Computed values

Formula & Symmetry & Case & Method & Remark & Result \\
\hline
WTi$_3$O$_8$ & No. 12 & (001) biaxial strain, ε$_∥$ = +2%, ε$_⊥$ = 0 & LDA & doubtful & energy relative to the unstrained cell 14.47 meV/atom; mean in-plane stress, positive in tension 10.67 GPa \\
MnPtTe$_2$ & No. 51 & [100] axis strained by +2%, remaining dimensions unchanged & PET-OMat-S (machine-learned potential) & - & energy relative to the unstrained cell 2.675 meV/atom; uniaxial stress, positive in tension 1.942 GPa \\
GaAlAsSb & No. 156 & at 0.5 gigapascals & PBE & without LO-TO splitting & highest zone-center phonon 314 cm⁻¹ \\
Li$_2$PbSn & No. 123 & uniaxial [110] strain of +1.5% & MACE-MPA-0 (machine-learned potential) & - & volume 21.9 Å³ per atom \\
CrFeCoCu & No. 216 & - & LDA & - & computed band gap 0.00 eV \\
Pb2HfTiO6 & P4/mmm & - & WC & doubtful & hole mass (harmonic mean over directions) 0.448 m_e \\
Sn4Ge3Si5 & Cm & - & LDA & - & formation energy 0.18 eV per atom \\
LaYO3 & P3m1 & at 2.5 GPa & PBEsol & - & change in volume -1.857 % \\